| crystal | space group | system | method | remark | result | lab value |
|---|---|---|---|---|---|---|
| Pb2Ti2P3Cl3 | P-6m2 | at 0.5 GPa | DFT (PBE) | - | lattice constant a 6.334 Å; lattice constant c 6.060 Å; density 5.595 g/cm³; mean distance to the nearest neighbour 2.638 Å; shortest distance from Pb to its first shell of neighbours 3.167 Å; longest distance from Pb to its first shell of neighbours 3.883 Å | - |
| orthorhombic ZrHf₂TiS₈ | C222 | +2% [001] uniaxial strain | DFT (PBE) | - | lattice constant a 6.997 Å; lattice constant b 11.06 Å; lattice constant c 7.225 Å; density 4.472 g/cm³; mean distance to the nearest neighbour 2.481 Å; shortest distance from Hf to its first shell of neighbours 2.521 Å | - |
| tetragonal HfZr₃O₈ | I-42m | - | rVV10 | - | computed band gap 4.2 eV | - |
| hcp Ru | P63/mmc | - | DFT (PBE) | - | density 12.20 g/cm³; mean distance to the nearest neighbour 2.659 Å; lattice constant a 2.722 Å; lattice constant c 4.289 Å; mean distance from the Ru site to its 12 nearest neighbours 2.690 Å | density 12.41 g/cm³ (hcp, 298 K), a = 2.71 Å (hcp) |
| gamma-CuBr | - | under biaxial strain of -1% in the (111) plane | DFT (PBE) | doubtful | mean in-plane stress, positive in tension -0.605 GPa | - |
| orthorhombic Sr₆SiGeO₂ | Pmma | +2.4% equibiaxial strain in (001), other strain components zero | DFT (PBE) | doubtful: the gap is so narrow that the bands may be inverted | hole mass (harmonic mean over directions) 0.117 m_e | - |
| hexagonal Ge₃Si | P6₃mc | - | hybrid DFT (HSE06) | - | computed smallest direct gap 0.868 eV | - |
| Zr8Si7Ge | C2/m | - | DFT (r2SCAN) | doubtful: it includes the strain energy of another functional's geometry | formation energy -0.6 eV per atom | - |
| hexagonal TiMnRh₆ | P6₃/mmc | - | DFT (PBE) | - | volume 14 Å³ per atom | - |
| antifluorite Mg2Ge | Fm-3m | at 1 GPa | GLLB-SC | - | electron effective mass 0.24 electron masses | Mg2Ge (Fm-3m) at ambient pressure: electron mass 0.18 m_e |
| tetragonal TlAlAs₂ | P4/mmm | - | revPBE | - | volume 24 Å³ per atom | - |
| cubic SrV₂O₆ | Fm-3m | - | DFT (r2SCAN) | doubtful: the gap is so narrow that the bands may be inverted | electron effective mass 0.31 electron masses | - |